{"compound": "normally bonded Si-Si pair near the interface between SiO2 and the (001) face of Si0.75Ge0.25 constrained to the Si in-plane lattice parameter", "system": "1.6 Å into the Si0.75Ge0.25 from interface 1, total charge 0, reaction: Si-Si + HCl → Si-Cl + H-Si", "method": "RPBE", "remark": "one path at one site in one model; more than one step, with one saddle converged; not checked against measurements", "Ea,fwd [eV]": 1.37, "barrier height for the reverse reaction [eV]": 0.78}
{"compound": "N dangling bond (backed by two Si) near the interface of Si3N4 on the polar faces of Al0.25Ga0.75N", "system": "4.8 Å into the amorphous Si3N4 from interface 2, the N face, (000-1), of Al0.25Ga0.75N against Si3N4, total charge 0, reaction: N• + H2 → N-H + H", "method": "HSE", "remark": "one path at one site in one model; not checked against measurements", "Ea,fwd [eV]": 0.07, "barrier height for the reverse reaction [eV]": 0.52, "energy change of the reaction (products minus reactants) [eV]": -0.44}
{"compound": "trivalent silicon defect (neighbors: 2 Ge + 1 Si) near the interface of Si-lattice-matched strained Si0.75Ge0.25(001) with a HfO2-on-SiO2 dielectric", "system": "0.6 Å into the Si0.75Ge0.25 from interface 4, the lower (001) face of Si0.75Ge0.25 against SiO2, total charge 0, reaction: Si• + NH3 → Si-NH2 + H", "method": "LC-ωPBE", "remark": "one path at one site in one model; the bonds that change differ from those named; the released atom ends up bonded, not free; not checked against measurements", "Ea,fwd [eV]": 1.47, "barrier height for the reverse reaction [eV]": 0.66, "energy change of the reaction (products minus reactants) [eV]": 0.81}
{"compound": "regular O atom near the interface of amorphous Al2O3 on bixbyite In2O3(001)", "system": "3.1 Å into the amorphous Al2O3 from interface 2, total charge +1, reaction: O-H → H on another O, sought towards the channel's middle", "method": "HSE", "remark": "one path at one site in one model; may include a change elsewhere in the stack; not checked against measurements", "Ea,fwd [eV]": 0.63}
{"compound": "a regular Si-Si bond near the interface of nitrided SiO2 on Si(001)", "system": "1.2 Å into the Si from interface 1, total charge 0, reaction: Si-Si + HCl → Si-Cl + H-Si", "method": "r2SCAN+rVV10", "remark": "one path at one site in one model; a route with other bond changes is lower; more than one step, with one saddle converged; not checked against measurements", "Ea,fwd [eV]": 1.55, "barrier height for the reverse reaction [eV]": 1.59}
{"compound": "an N dangling bond (backed by two Si) near the interface of Si3N4 on Si(001)", "system": "1.6 Å into the amorphous Si3N4 from interface 2, total charge 0, reaction: N• + H2 → N-H + H", "method": "RPBE", "remark": "one path at one site in one model; the bonds that change differ from those named; the released atom ends up bonded, not free; a carrier stays in the bands, so the reacting atoms have another charge; not checked against measurements", "Ea,fwd [eV]": 0.17, "barrier height for the reverse reaction [eV]": 0.53, "energy change of the reaction (products minus reactants) [eV]": -0.36}
{"compound": "Si4O5N2 on Si(001)", "system": "Si dangling bond (backed by three Si, a model of the Pb1 centre) near the interface, 1.0 Å into the Si from interface 2, total charge 0, reaction: Si-H + H2O → Si-OH + H2", "method": "RPBE", "remark": "one path at one site in one model; the bonds that change differ from those named; not checked against measurements", "Ea,fwd [eV]": 2.04}
{"compound": "O vacancy near the interface of HfO2/SiO2 on the (001) surface of Si", "system": "0.3 Å into the Si from interface 1, the upper (001) face of Si against SiO2, total charge 0, reaction: Si-Si + H2 → Si-H + H-Si", "method": "RPBE", "remark": "one path at one site in one model; not checked against measurements", "Ea,fwd [eV]": 2.40, "barrier height for the reverse reaction [eV]": 1.37, "energy change of the reaction (products minus reactants) [eV]": 1.03}